Calculated properties

Q: What does HSE06 hybrid DFT give for AsGa3Sb2 (Cmc21)?
A: The calculated band gap is 0.53 eV.

Task: estimate the DD-RSH-CAM result for LuO6PSr2 (Fm-3m) (R-3 before relaxation).
Answer: calculated band gap 8.33 eV